N2NbTa (Imm2) by PBEsol => lattice parameter along the a axis 2.930 Å, b-axis length 5.730 Å, c-axis lattice parameter 5.074 Å, D_calc 11.77 g cm⁻³, average nearest-neighbor distance ⟨dNN⟩ 2.215 Å, shortest Nb–X distance (X in the first shell) 2.216 Å
C2TaV (P4/mmm) by PBEsol => D_calc 10.60 g cm⁻³, average nearest-neighbor distance ⟨dNN⟩ 2.150 Å, lattice parameter along the a axis 3.054 Å, c-axis lattice parameter 4.299 Å, ⟨dNN⟩ (V site, 6-fold coordination) 2.156 Å
Ag5CuGaSn (Pmm2) by PBE => formation energy from the elements 0.01 eV/atom
MoTe4Ti (P-6m2), at a pressure of 6 GPa by rev-vdW-DF2 => DOS at EF 0.359 states/eV per atom